First-principles data

Formula & System & Functional & Remark & Outward displacement Δz of the silicon atom [Å] & Number of surface bonds retained by the Si atom \\
\hline
amorphous SiO$_2$ presenting 1.4 free OH per nm² & top Si atom (originally bonded to 4 O) carrying 2 hfac (the surface has 2 H on its O atoms), 1.45 nm² slab cell & r2SCAN+rVV10 & a state may be metastable; another Si also takes a fifth neighbour, which the equation doesn't show; crowded by its periodic images; one patch of a glass that a learned potential made; the site is in a strained three-membered ring; the surface is metastable, as it has a lower form & 1.81 & 1 \\